| formula | space group | method | remark | formation energy from the elements [eV/atom] |
|---|---|---|---|---|
| Ta₂WNbC₂ | #6 | LAK | doubtful: it includes the strain energy of another functional's geometry | -0.48 |
| CeHI₂ | #194 | HSE06+D3(BJ) | doubtful: it includes the strain energy of another functional's geometry | -1.79 |
| In₂GaSb₃ | #119 | PBEsol | - | -0.08 |
| Ag2HgSnS3Se | Cm | HSE06 | - | -0.31 |